Calculated properties

4H-CSi, Si-site Hf (Hf$_{\mathrm{Si}}$), neutral defect on a quasi-cubic Si site of the 4H lattice by DFT-r2SCAN -> on-site force constant of Hf along the softest direction 24.8 eV/Å², on-site force constant of Hf along the intermediate principal axis 30.1 eV/Å², on-site force constant of Hf along the stiffest direction 30.1 eV/Å²
zinc-blende GeSi, Si-site Hf (Hf$_{\mathrm{Si}}$), ordered structure, neutral charge state by DFT-HSE06 (remark: from a small supercell, whose images affect the defect strongly) -> direction-independent on-site spring constant k of hafnium 13.1 eV/Å²
alpha-Al$_{2}$O$_{3}$, Al-site Hf (Hf$_{\mathrm{Al}}$), defect charge of +1 by DFT-HSE06 -> on-site force constant of Hf along the softest direction 28.6 eV/Å², on-site force constant of Hf along the intermediate principal axis 36.5 eV/Å², on-site force constant of Hf along the stiffest direction 36.5 eV/Å²
zinc-blende AsGa [F$\bar{4}$3m], Ga-site Hf (Hf$_{\mathrm{Ga}}$), defect charge of +1 by DFT-HSE06 (remark: from a small supercell, whose images affect the defect strongly) -> direction-independent on-site spring constant k of hafnium 14.0 eV/Å²
wurtzite BeO [P6$_{3}$mc], Be-site Hf (Hf$_{\mathrm{Be}}$), defect charge of +2 by DFT-HSE06 (remark: rough, as a distortion around the defect is nearly unstable) -> on-site force constant of Hf along the softest direction 33.2 eV/Å², on-site force constant of Hf along the intermediate principal axis 44.9 eV/Å², on-site force constant of Hf along the stiffest direction 44.9 eV/Å²
zinc-blende InP [F$\bar{4}$3m], In-site Hf (Hf$_{\mathrm{In}}$), defect charge of +1 by DFT-PBEsol -> direction-independent on-site spring constant k of hafnium 13.8 eV/Å²
monoclinic Ga$_{2}$O$_{3}$, Ga-site Hf (Hf$_{\mathrm{Ga}}$), Ga_oct site, defect charge +1 by DFT-PBEsol -> on-site force constant of Hf along the softest direction 19.5 eV/Å², on-site force constant of Hf along the intermediate principal axis 25.1 eV/Å², on-site force constant of Hf along the stiffest direction 28.6 eV/Å²